Computed values

## low-density amorphous structure of InGaZnO4 at 5.24 grams per cubic centimetre, In atom (bonded to 6 O; 2.78 Å from the defect) at interstitial H (charge +1; as a hydroxyl; nearest metals Zn at 2.5 Å, Zn at 2.5 Å, In at 2.8 Å, In at 2.8 Å and Ga at 2.9 Å)
LAK on r²SCAN geometries results
remark: such values missed their lab check, which had only other elements; a learned potential made the glass; includes a lasting rearrangement of the glass
¹¹⁵In NQCC (C_Q): -302 MHz